First-principles data

compound; space group; system; theory; remark; result
Ba2Zn4Ga3Ge; C222; Hg substituting for Ga (5-fold site), 1 in 9; TM; -; mean density of states in a window of roughly ±0.4 eV centred on EF 0.453 states/eV per atom
TaW2Co12; I4/m; -; GGA-PBEsol; -; "mean density of states in a window of roughly ±0.4 eV centred on EF 1.334 states/eV per atom; spin polarization P close to the Fermi level -18.67 %; largest atomic spin magnetic moment 0.927 μ_B; mixing enthalpy with respect to I4/m TaCo4 and I4/m WCo4 0.027 meV atom⁻¹"
Ta16Nb4C15S; Cm; -; r2SCAN meta-GGA; -; mean density of states in a window of roughly ±0.4 eV centred on EF 0.338 states/eV per atom
Ti4V2C3N3; P3m1; -; HSE06 hybrid DFT; -; "mean density of states in a window of roughly ±0.4 eV centred on EF 0.321 states/eV per atom; arithmetic mean of the Voigt and Reuss shear moduli 220.9 GPa; polycrystalline Young's modulus (Hill) 536.0 GPa; C11 604.6 GPa; C12 142.4 GPa; C13 182.2 GPa"
ordered Hf0.5Zr0.25Ti0.25N; P4/mmm; Nb substitutional on Zr, 1 in 4; r2SCAN meta-GGA; -; mean density of states in a window of roughly ±0.4 eV centred on EF 0.366 states/eV per atom
ordered Zr0.2Ti0.8Se2; P-3m1; neutral Ti vacancy (site 2 of 2), 45-atom cell; rVV10; -; mean density of states in a window of roughly ±0.4 eV centred on EF 0.461 states/eV per atom
LaRu2Ga2B; P4/mmm; -; MS-B86bl; -; mean density of states in a window of roughly ±0.4 eV centred on EF 0.330 states/eV per atom
Ta6Nb2CN3; P2/m; neutral Ta vacancy (site 1 of 3), 24-atom cell; r2SCAN meta-GGA; -; mean density of states in a window of roughly ±0.4 eV centred on EF 0.389 states/eV per atom
Cu11Sb3; Pm; neutral Cu vacancy (site 2 of 11), 28-atom cell; HSE06 hybrid DFT; -; mean density of states in a window of roughly ±0.4 eV centred on EF 0.206 states/eV per atom
Ni6CuGe; P-6m2; -; rVV10; -; "mean density of states in a window of roughly ±0.4 eV centred on EF 1.230 states/eV per atom; spin polarization P close to the Fermi level -27.68 %; largest atomic spin magnetic moment 0.287 μ_B"
Cu3AsSe4; Pmn21; neutral native Se interstitial, 32-atom cell; GGA-PBEsol; -; mean density of states in a window of roughly ±0.4 eV centred on EF 0.427 states/eV per atom
VMo4; R-3m; -; r²SCAN+SOC; -; mean density of states in a window of roughly ±0.4 eV centred on EF 0.523 states/eV per atom
Ni5Si; Pmmn; neutral Ni vacancy (site 2 of 3), 24-atom cell; GGA-PBEsol; -; "mean density of states in a window of roughly ±0.4 eV centred on EF 1.259 states/eV per atom; net μ_spin per cell 0.001 μ_B; largest atomic spin magnetic moment 0.000 μ_B"
WB; C2/c; Pt substitutional on W, 1 in 14; rev-vdW-DF2; -; mean density of states in a window of roughly ±0.4 eV centred on EF 0.378 states/eV per atom
Nb2Mn3Rh; P63/mmc; neutral Nb-on-Rh antisite defect, 36-atom cell; r²SCAN+rVV10; -; mean density of states in a window of roughly ±0.4 eV centred on EF 1.057 states/eV per atom
SrAu2Ga; P63/mmc; Pt substitutional on Au, 1 in 16; HSE06 hybrid DFT; -; mean density of states in a window of roughly ±0.4 eV centred on EF 0.373 states/eV per atom
Zr3PdCu2Al3; P31m; neutral Zr-on-Al antisite defect, 27-atom cell; r²SCAN+rVV10; -; mean density of states in a window of roughly ±0.4 eV centred on EF 0.552 states/eV per atom
V3Ir4Al8; Pm-3m; neutral V vacancy, 30-atom cell; r2SCAN meta-GGA; -; "mean density of states in a window of roughly ±0.4 eV centred on EF 0.518 states/eV per atom; spin polarization P close to the Fermi level 34.57 %; net μ_spin per cell 11.26 μ_B; largest atomic spin magnetic moment 2.060 μ_B"
HfMoCr4; F-43m; -; HSE06 hybrid DFT; -; mean density of states in a window of roughly ±0.4 eV centred on EF 0.627 states/eV per atom
Y6CoSn2; P31m; neutral Y-on-Sn antisite defect, 27-atom cell; HSE06 hybrid DFT; -; mean density of states in a window of roughly ±0.4 eV centred on EF 0.797 states/eV per atom
ordered SrPd2Ge1.5Si0.5; P-4m2; -; SOGGA; -; mean density of states in a window of roughly ±0.4 eV centred on EF 0.507 states/eV per atom
Ba8Pt3Pd2; C2/m; -; GGA-PBEsol; -; mean density of states in a window of roughly ±0.4 eV centred on EF 0.524 states/eV per atom
Pd8InSn2; Immm; -; r2SCAN meta-GGA; -; mean density of states in a window of roughly ±0.4 eV centred on EF 0.314 states/eV per atom
In5Al; Fmmm; Ge substitutional on Al, 1 in 4; N12; -; mean density of states in a window of roughly ±0.4 eV centred on EF 0.448 states/eV per atom
MnAgCuAl; F-43m; -; SOGGA; doubtful; "mean density of states in a window of roughly ±0.4 eV centred on EF 0.348 states/eV per atom; spin polarization P close to the Fermi level -21.77 %"
YRhNiB2C; I-4m2; neutral Rh-on-Ni antisite defect, 30-atom cell; vdW-DF2; -; mean density of states in a window of roughly ±0.4 eV centred on EF 0.236 states/eV per atom
Ge2Si5C5Sn2; R3m; -; GGA-PBEsol; doubtful: it relaxed to a cell whose proportions differ from the given one's by over 8%; mean density of states in a window of roughly ±0.4 eV centred on EF 0.146 states/eV per atom
Hf2VTe6; P-1; -; HSE06 hybrid DFT; -; "mean density of states in a window of roughly ±0.4 eV centred on EF 0.212 states/eV per atom; spin polarization P close to the Fermi level 16.13 %; largest atomic spin magnetic moment 2.042 μ_B"
La2Ir2Ni; C2/m; neutral Ir vacancy, 30-atom cell; r²SCAN+SOC; -; mean density of states in a window of roughly ±0.4 eV centred on EF 0.656 states/eV per atom
Hf2TiCu4Si4; C2/m; neutral Cu-on-Si antisite (next to 6 Cu, 2 Hf and 1 Ti), 33-atom cell; r2SCAN meta-GGA; -; mean density of states in a window of roughly ±0.4 eV centred on EF 0.402 states/eV per atom
ZrTaSeTe3; P3m1; neutral Te vacancy (site 2 of 3), 24-atom cell; r²SCAN+D3(BJ)-ATM; -; mean density of states in a window of roughly ±0.4 eV centred on EF 0.565 states/eV per atom
HfPd2Cu; P4/mmm; neutral Pd vacancy, 32-atom cell; MS-B86bl; -; mean density of states in a window of roughly ±0.4 eV centred on EF 0.337 states/eV per atom